When a surface Ru atom (bonded to 6 Al and 4 Ru, and to Sn of the adsorbate; level with the adsorbate-free surface's top heavy atom) beside intact adsorbed SnCl4 on bare RuAl (110) substrate (adsorbate coverage of 1.00 per nm²) is calculated with r²SCAN ΔSCF on r²SCAN+rVV10 geometries (remark: its lab check passed, but had no case like this; partly dissociated, with a bond stretched by over 18%; at best metastable, as a reacted form is lower), the Ru 3d5/2 CLS relative to the substrate component is 0.09 eV, the Ru 3d5/2 core-level shift excluding final-state screening, relative to the same line of the substrate is 0.00 eV and the final-state term of ΔEB(Ru 3d5/2) relative to the substrate peak is 0.09 eV.